La6GeSe5 (C2/m), (010) surface, 12.8 Å film by DFT (PBEsol) -> theoretical E$_{g}$ 0.0 eV